Simulation summary

Task: estimate the r²SCAN+rVV10 result for monoclinic TaAgOCl₄ (C2).
Answer: volume per atom 22.3 Å^3/atom

Task: estimate the r²SCAN result for trigonal TcNb₃B₂As₂ (P3m1).
Answer: E_form -0.64 eV per atom

Task: estimate the r²SCAN result for La2MgNi2 (P4/mbm) (element: Ni).
Answer: average Ni 2p3/2 screening shift -0.09 eV

Q: What does r²SCAN with independent particles and HSE06's gap give for hexagonal Zn₂GeMo₂O₈ (P6₃cm)?
A: The IPA optical dielectric constant is 5.68, the Abbe's number is 12.1, the polarization-dependent absorption edge shift is 0.14 eV, the photovoltaic efficiency limit for an absorber thickness of 500 nm is 3.8 % and the absorption coefficient at 589 nm is 0.00 per μm.

Q: What does r²SCAN give for tetragonal InPd₅P (P4/mmm)?
A: The E_form is -0.60 eV per atom.

Q: What does r²SCAN+rVV10 give for tetragonal CdRbBr₃ (I4/mcm)?
A: The energy relative to the most stable decomposition products is 32 meV atom⁻¹.

Task: estimate the r²SCAN result for a cubic CaH₂(110) slab (Fm3̄m).
Answer: E_surf 0.55 J m-2

Q: What does r²SCAN+rVV10 give for CrS2 (C2/m)?
A: The magnetic moment per atom is 0.00 Bohr magnetons per atom.

Task: estimate the Boltzmann equation in PET-OMat, on a structure that the potential relaxed and DFT didn't result for monoclinic VSm₂PO₈ (Pc) (temperature: 300).
Answer: direction-averaged lattice thermal conductivity at 300 K from the phonon BTE with a machine-learning interatomic potential 1.60 W/m·K, κ_L along the highest-κ_L direction (BTE, MLIP, 300 K) 1.75 W/m·K, smallest principal value of the MLIP-based BTE lattice thermal conductivity tensor at 300 K 1.52 W/m·K, lattice thermal conductivity anisotropy ratio κ_max/κ_min at 300 K (BTE, machine-learned potential) 1.15, MLIP-BTE average κ_lat at 300 K with no isotope scattering 1.60 W/m·K and average phonon linewidth-to-frequency ratio at 300 K from the Boltzmann transport equation with a machine-learned interatomic potential 3.1 %

Task: estimate the r²SCAN+rVV10 result for rhombohedral Pd₃K₂Te₄ (R3̄m) (gap: HSE06, wavelength: 589, thickness: 500).
Answer: calculated Kane parameter E_p for the transition across the lowest direct bandgap 0.00 eV

Q: What does phonons alone in r²SCAN, at 300 K give for tetragonal AlZnPt₄Si (P4/mmm)?
A: The r2SCAN electron mean free path at 300 K is 32.6 nm.

Task: estimate the an independent-particle absorption spectrum (r²SCAN, shifted to HSE06's gap) result for AgTcO2F4 (P-421m) (gap: HSE06, wavelength: 589, thickness: 500).
Answer: calculated energy of the absorption threshold above the fundamental gap 0.42 eV, n(589 nm) 2.13 and optical birefringence at 589 nm 0.034